First-principles data

With r2SCAN meta-GGA, we obtain for rhombohedral ZnPbSe2 (space group R-3m) (at 1 GPa) an a of 4.003 Å, a unit-cell edge length c of 20.20 Å, a crystallographic density D_x of 7.650 g cm⁻³ and a mean nearest-neighbor separation of 2.785 Å.

With GGA-PBEsol, we obtain for Cd2SeS (space group P-4m2) (+2% uniaxial strain along [100]) a unit-cell edge length c of 5.868 Å, a crystallographic density D_x of 5.242 g cm⁻³, a mean nearest-neighbor separation of 2.564 Å, a shortest Cd–neighbor distance in the first coordination shell of 2.541 Å, a first-shell Cd bond distance (max.) of 2.630 Å and a ⟨ε_⊥⟩ of -0.734 %.

Calculations on orthorhombic Zr2SrBaO6 (space group Amm2) with rigid-ion Morse (force field) (remark: doubtful) yield a C44 of 75.59 GPa, a Poisson's ratio (Voigt–Reuss–Hill average) of 0.263, a longitudinal wave velocity of the polycrystalline aggregate of 7.429 km s⁻¹, a polycrystalline transverse sound velocity of 4.212 km s⁻¹ and a Debye temperature from elastic constants of 570.8 K.

With GGA-PBEsol, we obtain for tetragonal Ti2AgLaO6 (space group P4/mmm) a direction-averaged hole mass m_h (harmonic mean) of 1.431 m₀.